r2SCAN on r2SCAN+rVV10 geometries gives a Zr atom (in C9H17N2Zr; bonded to 2 N and 5 C, and to O of the surface) of reacted ZrCp(NMe2)3 (split into C9H17N2Zr (on O and Zn) and C2H6N (on Ga)) on bare a-InGaZnO4 surface (coverage 0.86 per nm²) (remark: one small patch, and a learned potential made the glass; other products may be lower; less sure, as electrons probably drifted into a level that the hole pulls down) a final-state partial charge on Zr from Bader analysis, including the charge of the core hole of 2.23 e and a Bader electrons gained by the adsorbate upon core-hole creation (overestimates the charge transfer) of 0.38.
r²SCAN predicts that Ti (space group P63/mmc) (in shear on (0001) along [2-1-10], other stresses relaxed) (remark: in r2SCAN the structure is unstable, or nearly so, even before it's strained) has a smallest titanium–titanium separation at maximum stress between atoms that were neighbours at zero strain of 2.71 Å and a largest separation of initially neighboring titanium atoms at the highest stress reached of 3.12 Å.
RPBE gives PtPb (space group P63/mmc, No. 194) (remark: not checked against measurements) a ρ₀λ product along a (constant mean free path approximation) of 9.70 ×10⁻¹⁶ Ω m², a (ρ₀λ)_c, constant mean free path of 13.9 ×10⁻¹⁶ Ω m² and a directionally averaged resistivity–mean free path product, constant-λ approximation of 10.8 ×10⁻¹⁶ Ω m².
GGA-PBEsol predicts that wurtzite AlN with Si on 6.25% of the cation sites and compensating vacancies on 2.08% of the cation sites ((0001) film at -1% biaxial strain, one quasi-random Al44Si3N48 cell, single domain) (remark: not checked against measurements) has an elastic stiffness coefficient c11 (Voigt notation) of 384 GPa, an elastic stiffness coefficient c12 (Voigt notation) of 145 GPa, an elastic stiffness coefficient c13 (Voigt notation) of 104 GPa, an elastic stiffness coefficient c33 (Voigt notation) of 371 GPa and an elastic stiffness coefficient c44 (Voigt notation) of 104 GPa.
r2SCAN+rVV10 gives Cu(110) under 3% of biaxial compression a Cu d-band center relative to EF, topmost layer of -2.53 eV.
r²SCAN gives Ge migration by the vacancy mechanism in zinc-blende GaP (space group F-43m) (path: the lowest for long-range travel, on Ga's site, paired with a vacancy of Ga, charge -2) (remark: not checked against measurements) a lowest principal value of the migration dipole tensor, P_saddle − ⟨P_ground⟩ with the ground state averaged over its orientations (positive when it dilates the lattice) of -4.2 eV, a middle eigenvalue of ΔP = P_saddle − ⟨P_ground state⟩, with ⟨ ⟩ the average over orientations (positive for lattice expansion) of -1.3 eV and a max. principal value of the migration dipole tensor, transition state minus orientational average of the ground state (> 0 for expansion) of 6.0 eV.
GGA-PBEsol gives an individual Ru ad-atom on Ru(0001) whose topmost layer has one in four atoms replaced by Pb (remark: the same calculation in r2SCAN+rVV10 missed its lab check on metal adatoms; the adatom is metastable, as it's lower once it enters or rearranges the surface; the added element's arrangement is assumed) an adsorption energy relative to the free atom (negative = bound) of -5.960 eV.
r2SCAN ΔSCF on r2SCAN+rVV10 geometries predicts that a C atom (in C8H21HfN2; bonded to 2 H, N and C; C-N 1.45 Å, C-C 1.53 Å) of the adsorbed product of the step O-Hf(NEt2)3* → O-HfH(NEt2)2* + EtN=CHMe (earlier: Hf(NEt2)4 binds at O-H and loses NEt2 as HNEt2) on α-cristobalite SiO2(101) with 4.9 single silanols per nm² (coverage 0.61 per nm²) (remark: not checked against measurements; the product may have lower forms) has a core-level C 1s binding-energy shift (relative to C bonded to 2 H, N and C in gaseous Hf(NEt2)4) of 0.61 eV, an initial-state part of the C 1s shift (relative to C bonded to 2 H, N and C in gaseous Hf(NEt2)4) of 1.00 eV and a final-state (screening) part of the C 1s shift (relative to C bonded to 2 H, N and C in gaseous Hf(NEt2)4) of -0.39 eV.
ωB97M-V/SMD//B3LYP-D4 predicts that the second transition state in the aqueous cleavage of the Si-O bond of Si(OH)2F-OSi(OH)3 (a cluster model of SiO2) by two HF (3 further explicit waters, etchant at 1 mol/L, its parts already together, associative path; at this point: H transfer) has a WBI(Si–O_leaving) of 0.40, an intrinsic atomic orbital (IAO) charge on the Si center of 1.98 e and an IAO atomic charge on the departing O atom of -0.90 e.
r2SCAN+rVV10 predicts that the etch step *IrF + *F → IrF2(g) (the Ir is an adatom, and takes F from the terrace) on Ir(111) with 1.0 F per nm² on its terrace (1.02 nm² cell) (remark: a structure isn't fully relaxed) has a Bader charge of the reacting F atom in the activated complex of -0.61 e.
r²SCAN gives Si on Hf's site next to interstitial H in monoclinic HfO2 (space group P21/c) (charge -1, C1 symmetry, local vibrational mode: the 2nd highest of 6, a bend or wag of H across its bond to Si) a fractional contribution of the defect's hydrogen atom to the kinetic energy of the mode of 0.53, a fractional contribution to the kinetic energy of the mode from one oxygen atom located 1.63 Å from the defect silicon of 0.21, a fractional contribution to the kinetic energy of the mode from one oxygen atom located 1.64 Å from the defect silicon of 0.12 and a fractional contribution of the defect's silicon atom to the kinetic energy of the mode of 0.09.
TASK on r2SCAN geometries predicts that β-Ga2O3 (C2/m) with Ce on 2.5% of the Ga sites (9.5×10²⁰ cm⁻³) (periodic array of neutral dopants, site beside 6 O, at the undoped r2SCAN lattice, no spin-orbit coupling) (remark: not checked against measurements; dopant states pin the Fermi level, so the carrier count is an estimate; the valence band edge is ill-defined) has a mean energy of the lowest majority-spin Ce f level in the conduction band (above the valence band edge) of 4.57 eV, a bottom of the lowest majority-spin Ce f level in the conduction band (above the valence band edge) of 4.57 eV, a top of the lowest majority-spin Ce f level in the conduction band (above the valence band edge) of 4.57 eV, a filling of the lowest majority-spin Ce f level in the conduction band of 86 % and a share on Ce of the lowest majority-spin Ce f level in the conduction band of 98 %.
LAK on r2SCAN geometries gives a Zn atom (bonded to 3 O at 1.85 to 1.99 Å) in amorphous In-Ga-Zn oxide (In:Ga:Zn = 1:1:2) (defect-free, quenched sample 2) (remark: such values missed their lab check; a learned potential made the glass) a nuclear quadrupole coupling constant C_Q of ⁶⁷Zn of 53.7 MHz.
r2SCAN+rVV10 predicts that a surface O atom (bonded to H and 2 Al, and to Hf of the adsorbate; donating an H bond to N; level with the adsorbate-free surface's top heavy atom) beside the adsorbed product of the step O-H* + O-Hf(NEtMe)3* → (O)2Hf(NEtMe)2* + HNEtMe (earlier: Hf(NEtMe)4 binds at O-H and loses NEtMe as HNEtMe) on hydroxylated α-Al2O3(0001) (15.3 bridging OH/nm²) (coverage 0.73 per nm²) (remark: the product may have lower forms) has a bonded O–H distance of 0.98 Å, a shortest O–Al bond of 1.85 Å, a largest bonded O–Al distance of 1.98 Å, an oxygen–hafnium bond distance to the adsorbate of 2.29 Å and a d(H···N) of the donated H-bond of 1.91 Å.
optB88-vdW//rev-vdW-DF2 predicts that the dissociation of SiHBr3* into SiHBr2* and Br* on Si-terminated hexagonal MoSi2(10-11) (remark: not checked against measurements; the surface itself rearranges) has a surface reaction energy ΔE, each adsorbate in its own cell of -0.93 eV.
r2SCAN+rVV10 predicts that a free-standing (101) film of 6 cation layers cut from rutile (P42/mnm) GeO2 (2×1 cell, with 1 H2O taken up on each face per 46 Å² cell) (remark: not checked against measurements) has a mean effective coordination number CN_eff for cation plane 1 from the top surface and its counterpart from the bottom surface of 4.8, a mean effective coordination number CN_eff for cation plane 2 from the top surface and its counterpart from the bottom surface of 6.0 and a mean effective coordination number CN_eff for cation plane 3 from the top surface and its counterpart from the bottom surface of 6.0.
LAK on r2SCAN geometries gives an In atom (neighbours O at 2.09, 2.13, 2.15, 2.21, 2.28 and 2.41 Å; nearest metal Ga at 3.15 Å; 5.06 Å from the defect) at an O vacancy (charge +1; the missing O was bonded to 2 Ga and 1 Zn; nearest metals Ga at 1.7 Å, Zn at 2.0 Å, Ga at 2.6 Å, Zn at 3.4 Å and Ga at 3.5 Å) in amorphous In-Ga-Zn-O (In:Ga:Zn = 1:2:1) (remark: not checked against measurements; a learned potential made the glass; the isotropic part lacks core polarization; this form is never the stable one in HSE06) an isotropic hyperfine parameter a for In-115 of 36.3 MHz, a smallest-magnitude eigenvalue of the In-115 hyperfine matrix of 34.3 MHz, a principal ¹¹⁵In hyperfine coupling constant of intermediate magnitude of 34.6 MHz and an A_max(¹¹⁵In) (hyperfine principal value of largest magnitude) of 39.9 MHz.
r2SCAN + Landauer transport gives Al at the Σ3(110) twist GB in bcc Mo (substituting for Mo, 1.19 solute atoms per nm²) (remark: this method missed its lab check on pure metals' clean boundaries; the solute hardly binds there; the solute's site lies off the boundary plane; may not be converged) a change in specific resistance relative to the clean grain boundary of 0.13 fΩ m², a resistance-area product of 0.890 fΩ m², an average electron reflection coefficient of 50.7 % and a Landauer–Büttiker conductance per unit area of 0.5699 ×10¹⁵ S/m².
GGA-PBEsol predicts that the perovskite phase of SrHfO3 ((111) film at -2% biaxial strain, space group P21/c, pseudocubic axes a ≤ b ≤ c) (remark: the same calculation in r2SCAN+rVV10 missed its lab check; r2SCAN+rVV10 missed a lab check of how strain shifts anatase's soft mode) has a soft-mode frequency (E ∥ a) of 128 cm-1, a wavenumber of the soft transverse optical phonon polarised along b of 192 cm-1, a soft phonon frequency for polarization along c of 192 cm-1, an a-axis soft-mode contribution normalized to the a-axis ionic dielectric constant of 0.15, a relative contribution of the soft mode to the lattice dielectric constant along b of 0.20 and a relative weight of the soft mode in the phonon part of the permittivity (E ∥ c) of 0.20.
r2SCAN + Boltzmann transport with a constant mean free path predicts that Ca5Pd2 (space group C2/c) (r2SCAN structure, axes b < c < a) (remark: this method missed its lab check; the bands' parts of the mean Hall coefficient nearly cancel, so unequal scattering could change even its sign) has an orientation-averaged normal Hall coefficient at 295 K (low field, negative for n-type conduction) of -3.54 ×10⁻¹⁰ m³/C.
r2SCAN+rVV10 predicts that a (0001)-cut slab of B4 (wurtzite, P63mc) GaN with 10 cationic layers and vacuum on both sides (bare) (remark: this method missed its lab check; the relaxation didn't fully converge) has a deviation of the cation interplanar spacing d_1,2 from its bulk value (planes indexed from the surface with positive polarization charge) of 1.7 %, a deviation of the cation interplanar spacing d_2,3 from its bulk value (planes indexed from the surface with positive polarization charge) of -0.1 %, a deviation of the cation interplanar spacing d_3,4 from its bulk value (planes indexed from the surface with positive polarization charge) of -0.2 %, a deviation of the cation interplanar spacing d_4,5 from its bulk value (planes indexed from the surface with positive polarization charge) of -0.3 %, a deviation of the cation interplanar spacing d_5,6 from its bulk value (planes indexed from the surface with positive polarization charge) of -0.3 % and a deviation of the cation interplanar spacing d_6,7 from its bulk value (planes indexed from the surface with positive polarization charge) of -0.4 %.
harmonic transition-state theory on optB88-vdW//rev-vdW-DF2 gives *SiH3N(CH3)2 → *N(CH3)2 + *SiH3 on the Si-terminated (110) facet of Mo3Si (remark: the same calculation in rev-vdW-DF2 missed its lab check on barriers; the barrier may be too low, as DFT didn't follow the whole path) a log10 of the forward rate constant in s⁻¹ at 200 °C of -1.7, a log10 of the forward rate constant in s⁻¹ at 300 °C of 1.1, a log10 of the forward rate constant in s⁻¹ at 400 °C of 3.0, a common logarithm of the rate constant of the back reaction in s⁻¹ per site, at 300 °C and unit coverages of 4.0 and a base-10 logarithm of the reactive sticking coefficient at 300 °C of -0.3.
HSE06 on r2SCAN geometries gives an extra Co atom in hydrogenated amorphous silicon carbide (SiC:H) with 42% H (charge +1, Fermi level at mid-gap, mean over cells' lowest sites) (remark: not checked against measurements; the glass is a bond-switching model; this method may prefer other sites) a solution energy relative to an isolated Co atom of -1.35 eV.
r2SCAN on HSE06 geometries gives a N–Au defect pair (N_Si–Au_Si) in diamond cubic elemental silicon (charge +1, spin 1/2, about C1 symmetry, nucleus: Si with 4 Si at 2.35 to 2.36 Å, 7.84 Å from the atom with the most spin) an integrated spin magnetization in the atom's Voronoi volume of 0.031 electrons.
CCSD(T)//ωB97X-D3(BJ) predicts that the gas-phase dissociative electron attachment e⁻ + Mg(NEtMe)(OH) → Mg(NEtMe)⁻ + OH (remark: not checked against measurements) has a thermodynamic threshold (T = 0 K) of 3.61 eV.
PBEsol on r2SCAN geometries gives Y on Ta's site in amorphous TaN (mean over sites) (remark: not checked against measurements; a learned potential made the glass; other atoms move most in some hops; some hops don't start from their lowest state; sites were chosen for an easy hop of the host's atom) an activation barrier for a jump into an adjacent vacant Ta site of 0.26 eV and a difference in vacancy-mediated diffusion activation energy from Ta self-diffusion, taken as barrier difference less vacancy binding energy of -2.29 eV.
r2SCAN+rVV10 predicts that polar Pca2₁ orthorhombic ZrO2 ((101) film at -2% biaxial strain, single domain, axis 1 the long one and 3 along the polarization as counted from fluorite) (remark: not checked against measurements) has an elastic stiffness coefficient c44 (Voigt notation) of 94 GPa, an elastic stiffness coefficient c55 (Voigt notation) of 99 GPa and an elastic stiffness coefficient c66 (Voigt notation) of 140 GPa.
PBE0-D3(BJ)/SMD//B3LYP-D4 predicts that the cleavage of the Si–F bond in Si(SiH3)3–F (a cluster model of halogen-etched silicon) by NH3 in aqueous solution (3 further explicit waters, etchant at 1 mol/L, associative path) (remark: this method missed its lab check) has a Gibbs free energy barrier at 25 °C (largest rise from the reactants or any preceding minimum) of 75.4 kJ/mol and a log10(k_Eyring/s⁻¹) per bond at 25 °C with 1 mol/L etchant of -0.4.
r²SCAN predicts that an O atom (neighbours Ga at 1.81 Å (which has 3 O), Zn at 1.94 Å (4 O), Zn at 2.02 Å (4 O); 2.66 Å from the defect) at an O vacancy (charge +1; the missing O was bonded to 2 Ga and 1 Zn; nearest metals Ga at 1.4 Å, Ga at 1.7 Å, Zn at 2.6 Å, Zn at 3.1 Å and Zn at 3.2 Å) in amorphous gallium-zinc oxide (1:5 Ga:Zn) (remark: a learned potential made the glass; the structure isn't a minimum in HSE06; this form is never the stable one in HSE06) has a l = 0 component of the spin population in the atom's PAW augmentation sphere of 0.005 electrons and a p component of the local spin magnetization in the PAW sphere of 0.098 electrons.
ωB97M-V/SMD//B3LYP-D4 gives the aqueous reaction of the HF2⁻ ion with Ge(OH)3-NH2 (a model cluster for the oxidised surface of germanium nitride) that breaks the Ge–N bond (3 further explicit waters, etchant at 1 mol/L, an alternative to the lowest path found, associative path) (remark: this method missed its lab check) a Gibbs free energy barrier at 25 °C (largest rise from the reactants or any preceding minimum) of 33.4 kJ/mol.
HSE06 on r2SCAN+rVV10 geometries predicts that 5-layer WSe2 with AbA BcB AbA BcB AbA stacking (sites lettered from the bottom, anions in capitals) (remark: not checked against measurements) has a calculated bandgap energy of 1.6 eV.
r²SCAN predicts that the interstitial N-N pair in copper dialuminide (space group I4/mcm, No. 140) (θ phase structure, 96-site supercell, 4.37 Å apart, sharing no host neighbours, each N beside 4 Al) (remark: not checked against measurements) has an E_bind (> 0 attractive, < 0 repulsive) of -0.056 eV.